crystal  space group  case  theory  d_min(Ti–Ti) [Å]  shortest Ti–Al distance [Å]  shortest Ti–Ru distance [Å]  d_min(Al–Al) [Å]  shortest Al–Ru distance [Å]  d_min(Ru–Ru) [Å]
RuAl  Pm-3m  randomly placed Ti atoms on Al sites, 11.8 per 100 lattice sites, or 24% of the Al sites  GGA-PBEsol  3.02  2.91  2.55  2.94  2.56  2.92